Computed values

According to transition-state theory on rev-vdW-DF2//r2SCAN+rVV10 (no better than guessing on published processes), the initial uptake of tricarbonyl(trimethylenemethane)ruthenium after the inhibitor aniline (100 Pa; a layer with a one-molecule gap in each cell wherever it stays) on disordered RuO2 layer on Ru(0001), with 3.8 OH per nm² (a model of ruthenium's native oxide) versus amorphous SiO2 with 4.1 OH per nm² (precursor at 10 Pa) (remark: this method missed its lab check on sticking probabilities; first steps on ideal surfaces, not a film's selectivity; one patch of a glass that a learned potential made; the limits are for a further step that takes 1 s or no time; the reference surface relaxed to a lower form; the slab has a lower form; this approach missed its lab check on selectivity; uptake on oxidised Ru is rough) has a lower limit of log10 of the uptake rate on oxidized Ru over that on SiO₂ at 150 °C of -8.6, a lower limit of log10 of the uptake rate on oxidized Ru over that on SiO₂ at 250 °C of -7.1, a lower limit of log10 of the uptake rate on oxidized Ru over that on SiO₂ at 350 °C of -5.9, an upper bound on log10(rox-Ru/r_SiO₂) at 150 °C of -5.1, an upper bound on log10(rox-Ru/r_SiO₂) at 250 °C of -1.9 and an upper bound on log10(rox-Ru/r_SiO₂) at 350 °C of 0.5.